Calculated properties

According to r2SCAN ΔSCF, H at an interstitial site adjacent to P at the N position in gallium(III) nitride (GaN) (charge +1, atom: Ga with 2 N at 1.85 Å, 1 H at 1.90 Å and 1 P at 2.18 Å, 1.9 Å from the defect) (remark: such values missed their lab check, which had only other elements) has a Ga 2p binding energy shift with respect to the pristine bulk of 1.16 eV, an initial-state component of the gallium 2p XPS chemical shift, referenced to the defect-free host of 1.50 eV and a final-state term of the Ga 2p CLS (referenced to the defect-free bulk) of -0.34 eV.
At the HSE06 on r2SCAN geometries level, an O atom (bonded to 4 Zn; 3.25 Å from the defect) at interstitial H (charge +1; as a hydroxyl; nearest metals Zn at 2.3 Å, Zn at 2.4 Å, Zn at 2.5 Å, Zn at 2.7 Å and Zn at 3.0 Å) in a-Ga-Zn-O (cation ratio Ga:Zn = 1:5) (remark: such values missed their lab check; a learned potential made the glass; the sign means little, as η is near 1) shows a NQCC C_Q for ¹⁷O of 1.62 MHz.
According to r2SCAN+rVV10, the band of the antisymmetric Ge-Si stretch of Si bonded to two Cl and two Ge (one mode per cell) at the reacting site after the step SiCl2(g) → SiCl2* (at the two atoms of one dimer (bare Ge and bare Ge)) on otherwise hydrogen-saturated 2×1 silicon (001) surface (2.4 nm² cell) (remark: not checked against measurements; this method's intensities are noisy on Si and Ge, and weak ones by twofold or more; the product may have lower forms) has a surface-normal component of the infrared intensity per cell of 0.0 km/mol.
At the LAK ΔSCF on r2SCAN geometries level, an added Nb atom (bonded to 5 O at 2.02 to 2.15 Å and 1 Mo at 3.13 Å; 2.1 Å into the amorphous Al2O3 from the electrode's outer plane) at Nb on Al's site (2.1 Å into the amorphous Al2O3 from the electrode's outer plane) in a stack of Mo(110)–amorphous Al2O3–Mo(110) junction with O added at an areal density of 6.2 nm⁻² (remark: atoms' shifts narrowly missed their lab check; one small model of the interface; the stack has a lower, rebuilt form; a final state screened by an electron from the metal, up to 1 eV under the poorly screened one; the oxide's binding energies are probably too high) shows a Nb 3d core-level shift relative to the free NbF5 molecule (solid BE from EF, molecular BE from E_vac) of -12.92 eV.
At the PBE0-D3(BJ)//ωB97X-D3(BJ) level, the gas-phase ion-pair formation e⁻ + CH2NH2 → NH2⁻ + CH2⁺ + e⁻ (parent molecule: aminomethyl radical) (remark: not checked against measurements) shows a 0 K thermochemical threshold energy of 14.31 eV.
At the HSE06 + Boltzmann transport with a constant mean free path level, orthorhombic CoZrP in Pnma (r2SCAN structure, axes b < a < c) (remark: the same calculation in r2SCAN missed its lab check; its Fermi surface is small, so slight doping could change this greatly) shows an ordinary low-field Hall coefficient RH for B ∥ a at 295 K (negative for electrons) of -227 ×10⁻¹⁰ m³/C, a low-field Hall coefficient R0 for H ∥ b at T = 295 K of 30.0 ×10⁻¹⁰ m³/C, a normal Hall coefficient at 295 K in a weak magnetic field parallel to c (negative for n-type conduction) of 132 ×10⁻¹⁰ m³/C and a 295 K ordinary Hall coeff. (low field, avg. over directions, − for electrons, + for holes) of -21.8 ×10⁻¹⁰ m³/C.
According to r2SCAN+rVV10, the reaction BH2* → BH* + H* (decomposition of an adsorbed fragment; the group's H moves to a surface Si atom that is two bonds from its site) at two neighbouring top atoms (Si-BH2 and bare Si) on otherwise H-covered (0001) surface of 4H-SiC (0.98 nm² cell) has a formed H-Si bond length in the final state (FS) of 1.49 Å.
At the DFT (r2SCAN) level, Pca2_1 HfO2:(Gd,Si) with 6.25% Gd and 3.12% Si on the cation sublattice and 1.56% charge-compensating V_O on the O sublattice (stress-free, one quasi-random Hf29Gd2SiO63 cell, single domain, axis 1 the long one and 3 along the polarization as counted from fluorite) (remark: not checked against measurements) shows a piezo coefficient d33 of -0.9 pm/V, a piezo coefficient d31 of -2.1 pm/V, a piezo coefficient d32 of -1.5 pm/V, a piezo coefficient d15 of 0.1 pm/V, a piezo coefficient d24 of 9.5 pm/V and a d33,f (clamped film, along c) of -1.97 pm/V.
According to r2SCAN+rVV10, a free-standing rutile (P42/mnm) TiO2(100) slab with 6 cation layers (2×2 cell, with 3 × (O replaced by 2 F) on each face per 54 Å² cell) (remark: not checked against measurements) has a mean surface M–(μ_3-O) bond distance of 2.02 Å and a mean Bader charge of 3-coordinate oxygen at the surface of -1.23 e.
At the LAK on r2SCAN geometries level, an O atom (bonded to 3 In and 1 Zn; 3.13 Å from the defect) at interstitial H (charge -1; as a hydroxyl; nearest metals Ga at 2.4 Å, Zn at 2.5 Å, In at 2.6 Å, Zn at 2.7 Å and Ga at 3.1 Å) in a-In–Ga–Zn–O with cation ratio In:Ga:Zn = 2:1:1 (remark: such values missed their lab check; a learned potential made the glass; metals trap two of the electrons, and in HSE06 such forms are almost never as stable as charge +1; includes a lasting rearrangement of the glass) shows a NQCC C_Q for ¹⁷O of -1.77 MHz.
According to B2GP-PLYP-D3(BJ)//ωB97X-D3(BJ), the gas-phase ion-pair formation e⁻ + WCl5(PMe3) → WCl5⁻ + PMe3⁺ + e⁻ (remark: not checked against measurements) has a 0 K thermochemical threshold energy of 6.15 eV.
At the rev-vdW-DF2 level, CH2CCHC(ads) → CHCCHC(ads) + H(ads) on the Co(0001) surface (remark: this method missed its lab check) shows an activation energy (Ea) relative to the adsorbed reactant state of 0.40 eV.
According to r2SCAN+rVV10//rev-vdW-DF2, the reaction NH3* + O* → NH2* + OH* on Si-terminated TaSi2(10-12) (remark: the same calculation in rev-vdW-DF2 missed its lab check; the surface itself rearranges; the barrier may be too low, as DFT didn't follow the whole path) has a transition-state energy relative to the separately adsorbed reactants of 0.76 eV.
According to HSE06-D3(BJ)//r2SCAN+rVV10, the etch step (*O)3Si(CF3) + HF(g) → (*O)2SiF(CF3) + *OH (HF breaking the Si-O back bond) on OH-terminated SiO2(101) (α-cristobalite, single silanols, 4.9 OH nm⁻²) (1.63 nm² cell) has a theoretical pre-reaction bandgap of the thin slab with surface states of 7.87 eV, a slab valence band maximum (VBM) including surface states, relative to vacuum, before reaction of -9.34 eV, a vacuum-aligned LUMO level of the starting slab of -1.47 eV, a theoretical thin-slab bandgap (transition state, surface states included) of 7.81 eV and a theoretical electronic band gap of the product-adsorbed thin slab, with surface states included of 7.85 eV.
According to DFT (r2SCAN), an O atom (bonded to 1 In, 1 Ga and 1 Zn; to 2 In, 1 Ga and 1 Zn without the defect; 3.79 Å from the defect) at interstitial H (charge +1; as a hydroxyl; nearest metals Zn at 2.5 Å, Ga at 2.5 Å, In at 2.6 Å, Zn at 2.6 Å and In at 2.9 Å) in non-crystalline InGaZnO4 (remark: such values missed their lab check; a learned potential made the glass; includes a lasting rearrangement of the glass) has a NQCC C_Q for ¹⁷O of -2.56 MHz and an EFG asymmetry parameter η of 0.63.
At the DFT-PBEsol level, wurtzite ZnO containing 8.33 at.% beryllium relative to total cations ((0001) film at -1% biaxial strain, one quasi-random Zn44Be4O48 cell) (remark: not checked against measurements) shows a k_t² of 5.0 %.
According to RPBE//PBE0-D3(BJ), the gas-phase reaction Al(N(CH3)2)2(iPr-amd) → Al(N(CH3)2)2 + iPr-amd (iPr-amd: N,N'-diisopropylacetamidinate) (remark: not checked against measurements) has a 298 K enthalpy of reaction of 394.3 kJ/mol.
According to ωB97M-V//ωB97X-D3(BJ), the gas-phase ion-pair formation e⁻ + Hf(SMe)4 → Hf(SMe)3⁺ (rearranged) + SMe⁻ + e⁻ (remark: not checked against measurements) has a 0 K thermochemical threshold energy of 8.36 eV.
According to DFT (r2SCAN), orthorhombic Hf0.5Zr0.5O2 (Pbcn, nonpolar) doped with 6.25 cation% V and 3.12 anion% N (stress-free, one quasi-random Hf15Zr15V2O62N2 cell) (remark: not checked against measurements) has an energy relative to the polar orthorhombic Pca2_1 phase of 24.9 meV per formula unit.
At the DD-RSH-CAM level, Mo at a substitutional site in cubic diamond (carbon) (remark: not converged with the cell's size) shows a ZPL (h⁺ capture at q = -1) of 4.19 eV, a relaxation energy for hole capture in charge state -1 of 0.04 eV, an Eem (radiative h⁺ capture, initial charge -1) of 4.15 eV and an emission FWHM at room temperature for hole capture in charge state -1 of 0.11 eV.
At the r2SCAN+rVV10 level, the etch step *AsH + HCl(g) → Cl (on 2 Ga) + *AsH-H (HCl splitting its H-Cl bond) on GaAs(100)-(2×2), ending in As dimers with one H each (1.28 nm² cell) shows an interatomic As-H distance in the activated complex (bond made by the reaction) of 1.72 Å, an interatomic Cl-H distance in the activated complex (bond cleaved by the reaction) of 1.63 Å and a lower bound on the imaginary-mode wavenumber of the transition state of 358 cm⁻¹.
At the r2SCAN+rVV10 level, a free-standing (100) film of 6 cation layers cut from polar orthorhombic (Pca21) Hf0.5Zr0.5O2 (polar axis c, Hf and Zr in alternate planes, with 4 H2O taken up on each face per 26 Å² cell) (remark: the same calculation in HSE06 missed its lab check; some molecules are loosely bound and turn easily; sensitive to the arrangement of H; the k-mesh can miss a band edge) shows an ionization energy (IE) from the bulk VBM at the face with positive polarization charge of 5.53 eV and an ionization energy (IE) from the bulk VBM at the face with negative polarization charge of 5.80 eV.
At the DFT (r2SCAN) level, Al segregated at the Σ7 (321)[-111] symmetric tilt grain boundary in fcc Rh (substituting on the most open Rh site, one solute atom per 0.81 nm²) (remark: this method missed its lab check) shows a segregation energy ΔE_seg from a bulk Rh substitutional site (negative if bound) of 0.05 eV.
At the rev-vdW-DF2 level, the elementary step Ru(CH2CHCHCH)* + * → Ru* + CH2CHCHCH* on Ru(10-11) (remark: this method missed its lab check; the barrier may be too low, as DFT didn't follow the whole path) shows an activation energy (Ea) relative to the adsorbed reactant state of 0.71 eV.
At the optB88-vdW//rev-vdW-DF2 level, the reaction Ir(EtCp)(chd)* + O* → Ir(cyclo[C(CHCH3)CHCHCHCH])(chd)* + OH* on Ir(111) (chd: 1,3-cyclohexadiene) (remark: the same calculation in rev-vdW-DF2 missed its lab check) shows a transition-state energy relative to the separately adsorbed reactants of 1.34 eV.
At the transition-state theory on optB88-vdW//r2SCAN+rVV10 level, the reaction [C4H9S]* + Hf(NEtMe)4 → NEtMe* + [C4H9S]Hf(NEtMe)3* (Hf(NEtMe)4 = tetrakis(ethylmethylamido)hafnium) at a full inhibitor layer of butanethiol (bound by BuSH → C4H9S* + ½ H2; 6.1 per nm²) on bare Cu(111) (1.48 nm² cell, gas at 10 Pa) (remark: not checked against measurements; a higher saddle may lie on the way; a surface atom is drawn up, over an unknown barrier; an inhibitor lifts off the surface, over an unknown barrier; from a constrained structure, not a true saddle; with estimated vibrations) shows a log10 of the surface reaction rate constant relative to the adsorbed state, k in s⁻¹, T = 250 °C of -5.0.
According to RPBE//r2SCAN+rVV10, the reaction N-H* + N-Hf(NMe2)3* → (N)2Hf(NMe2)2* + HNMe2 (later ligand exchange; following N-H* + Hf(NMe2)4 → N-Hf(NMe2)3* + HNMe2; the grafted Hf is bonded to one NH and one NH2 of the surface) on β-Si3N4(0001) terminated with 6.0 NH2 and 6.0 NH groups per nm² (1.50 nm² cell) (remark: r2SCAN+rVV10 missed its lab check on barriers) has a forward reaction barrier, Ea,fwd of 0.82 eV, a reverse reaction barrier relative to the adsorbed product state of 0.67 eV and an effective energy barrier including the desorption step (largest climb from any state to any later state) of 0.82 eV.
At the PBEsol + Landauer transport level, the interface between bcc Mo(110) and B20-type PdAl(001) (listed from the bottom up, matched at 20:6 surface cells, strained by up to 0.9%, each crystal's close-packed rows turned from the last one's by 5°) (remark: the same calculation in r2SCAN missed its lab check on sharp joins of pure metals; an idealized interface) shows an area-normalized resistance of 3.22 fΩ m², a R̄ (incident from bottom Mo) of 82.9 %, an averaged electron reflection probability from the overlying PdAl side of 47.4 % and a Landauer conductance divided by cross-sectional area of 0.2025 ×10¹⁵ S/m².
At the B2GP-PLYP-D3(BJ)//ωB97X-D3(BJ) level, the gas-phase dissociative electron attachment e⁻ + TeMe(vinyl) → Te(vinyl) + CH3⁻ (remark: not checked against measurements) shows a 0 K thermochemical threshold energy of 2.23 eV.
According to LC-ωPBE-D3(BJ)/SMD//B3LYP-D4, NH2OH + Si(OH)2(OSiH3)2 → Si(OH)2(ONH2)(OSiH3) + SiH3(OH) (in water) (undissociated molecules at 1 mol/L in pure water, no explicit solvent) (remark: checked against only a few measurements) has a reaction free energy at 25 °C of 23.4 kJ/mol.
At the DFT (r2SCAN) level, delta-Al3Ni2 (remark: not checked against measurements) shows a fraction of the Fermi surface area on open sheets of 79 %, a relative Fermi surface area of closed hole-like pockets of 19 % and a closed electron pockets, proportion of FS area of 2 %.
At the PBEsol on HSE06 geometries level, the model's 12 N atoms bonded to three Ga and one Al in the GaN in a stack of (0001) GaN capped with Al2O3 (remark: atoms' shifts narrowly missed their lab check; one small model of the interface; the glass has partly ordered) shows a mean initial-state ΔBE(N 1s) relative to the GaN interior average of -0.25 eV, a minimum initial-state ΔBE(N 1s) vs. mean line in the GaN interior of -0.38 eV and a top of the range of initial-state N 1s core-level shifts referenced to the average line inside the GaN of -0.01 eV.